First-principles data

Formula, Symmetry, System, Theory, Remark, Calculated energy gap [eV], measured
L-antimony(III) oxyfluoride, -, -, DFT-HSE06, -, 4.33, -
MgB4, Pnma, -, DD-r²SCANH, -, 0.76, -
Ba2RuO5, I4mm, -, DFT-HSE06, -, 2.02, -
gallium(III) arsenide, -, -, DFT-HSE06, -, 1.19, band gap 1.4 eV (zincblende)
Hg2CdSeS2, I-4m2, -, DFT-HSE06, -, 0.64, -
orthorhombic Tl2Ag2GeTe4, #72, -, DFT-HSE06, -, 0.22, -
orthorhombic IrSbS, #29, -, DFT-HSE06, -, 1.82, -
rhombohedral mercury(II) orthoborate, #167, -, r²SCAN+rVV10, -, 2.94, -
rhombohedral ZnAlSbTe, #160, -, DFT-HSE06, without spin-orbit coupling, 0.09, -
orthorhombic Ca3AuN, #62, -, DFT-HSE06, -, 0.00, -
rock-salt SnTe, Fm-3m, start: HSE06, GW (G₀W₀@HSE06), -, 0.22, "band gap 0.18 eV (NaCl type, 300 K)"
Nb8Rh23Bi, P4/mmm, -, DFT-r2SCAN, -, 0.00, -